| crystal | case | functional | remark | result |
|---|---|---|---|---|
| amorphous SiO2 with 4.1 OH per nm² | band of the O-H stretch of OH bonded to Si (2 modes per cell) at the reacting site before the step O-H* + SiMe3(OMe) → O-SiMe2(OMe)* + CH4, 1.5 nm² cell | r²SCAN+rVV10 | such values missed their lab check in r2SCAN+rVV10; one small patch, and a learned potential made the glass | harmonic frequency ω of the band's lowest-frequency mode 3844 cm⁻¹; harmonic frequency ω of the band's highest-frequency mode 3850 cm⁻¹ |
| a-InGaZnO$_4$ (6.9 OH/nm²) | band of the symmetric C-H stretch of CH3 bonded to Si (2 modes per cell) at the reacting site before the step O-H* + O-SiMe2(NMe2)* → (O)2SiMe2* + HNMe2 (earlier: SiMe2(NMe2)2 binds at O-H and loses NMe2 as HNMe2), 1.2 nm² surface cell | r²SCAN+rVV10 | such values missed their lab check in r2SCAN+rVV10; one small patch, and a learned potential made the glass | harmonic frequency ω of the band's lowest-frequency mode 2998 cm⁻¹; harmonic frequency ω of the band's highest-frequency mode 3009 cm⁻¹ |
| bare Ir(111) | band of the symmetric C-H stretch of CH3 bonded to Si (2 modes per cell) at the reacting site after the step SiMe3* → SiMe2* + Me* (earlier: SiMe3(NMe2) dissociates at its bond to NMe2), 1.0 nm² cell | r²SCAN+rVV10 | such values missed their lab check in r2SCAN+rVV10; the product may have lower forms | harmonic frequency ω of the band's lowest-frequency mode 2971 cm⁻¹; harmonic frequency ω of the band's highest-frequency mode 2981 cm⁻¹ |
| bare Al(111) surface | band of the antisymmetric deformation of CH3 bonded to C (5 modes per cell) at the reacting site after the step Ru(dmbd)(CO)3 → Ru(dmbd)(CO)2* + CO* (dmbd = 2,3-dimethylbutadiene), 1.1 nm² surface cell | r²SCAN+rVV10 | such values missed their lab check in r2SCAN+rVV10; the product may have lower forms | harmonic frequency ω of the band's lowest-frequency mode 1436 cm⁻¹; harmonic frequency ω of the band's highest-frequency mode 1497 cm⁻¹ |
| hydroxylated m-HfO$_2$($\bar{1}$11) with 2.3 terminal and 2.3 bridging OH groups per nm² | band of the C-H stretch of CH bonded to two C and Hf (10 modes per cell) at the reacting site after the step O-H* + HfCp2Cl2 → O-Hf(C5H5)2Cl* + HCl, 1.3 nm² surface cell | r²SCAN+rVV10 | such values missed their lab check in r2SCAN+rVV10; the product may have lower forms | harmonic frequency ω of the band's lowest-frequency mode 3180 cm⁻¹; harmonic frequency ω of the band's highest-frequency mode 3234 cm⁻¹ |
| surface-hydroxylated α-Al$_2$O$_3$(0001) with bridge-bonded OH at an areal density of 15.3 nm⁻² | band of the Al-O stretch of OH bonded to two Al (mixed with the symmetric Mo-F stretch of F bonded to Mo; 3 modes per cell) at the reacting site after the step O-H* + MoF6 → O-MoF5* + HF, 1.4 nm² surface cell | r²SCAN+rVV10 | such values missed their lab check in r2SCAN+rVV10; the product may have lower forms; less sure, as it couples to atoms that were held | harmonic frequency ω of the band's lowest-frequency mode 685 cm⁻¹; harmonic frequency ω of the band's highest-frequency mode 708 cm⁻¹; harmonic infrared absorption frequency for surface-normal polarisation 688 cm⁻¹; harmonic frequency for in-plane polarization 697 cm⁻¹ |